Within GGA-PBEsol, v_N (q = 0) (site 6 of 8) in Sn3GeSi2N8 [Pm] (periodic cell with 28 atoms) is found to have a maximum host-atom displacement of 0.786 Å.

H_i (q = 0) in beta-Si3N4 [P63/m] (periodic cell with 28 atoms) was studied in GGA-PBEsol, where its maximum host-atom displacement equals 0.242 Å.

A neutral Li interstitial in rock-salt PbSe [Fm-3m] (32-atom cell) was studied in GGA-PBEsol, where its maximum host-atom displacement equals 0.300 Å.

V_O (q = 0) in Ca3Cu2O4Cl2 [I4/mmm] (periodic cell with 44 atoms) was studied in r2SCAN meta-GGA, where its maximum host-atom displacement equals 0.152 Å.